First-principles data

(110)-oriented RhNiAl2 surface (Fm-3m), 8.3 Å thin film by r2SCAN → surface energy 1.65 J/m²
(010)-oriented Cd2Hg2STe3 surface (Cm), 11.2 Å thin film by r2SCAN → surface energy 0.20 J/m²
(010)-oriented WSi2C3 surface (Imm2), 19.1 Å thin film by SevenNet-0 (machine-learned potential) → surface energy 1.65 J/m²
(100)-oriented CaPtAl surface (Pnma), 10.6 Å thin film by HSEsol (remark: doubtful: it includes the strain energy of another functional's geometry) → surface energy 1.33 J/m²
(001)-oriented Ti8Nb surface (I4/mmm), 8.0 Å thin film by r²SCAN+SOC (remark: doubtful: it includes the strain energy of another functional's geometry) → surface energy 1.81 J/m²
VPt4 (I4/m), (101) surface, 9.8 Å film by MEAM (force field) → surface energy 2.79 J/m²
(001)-oriented thallium metaphosphate surface (P2_1/c), 12.1 Å thin film by N12 (remark: doubtful: it includes the strain energy of another functional's geometry) → surface energy 0.08 J/m²
(11-20)-oriented CdAlSbSe surface (R3m), 19.5 Å thin film by mBEEF (remark: doubtful: it includes the strain energy of another functional's geometry) → surface energy 0.45 J/m²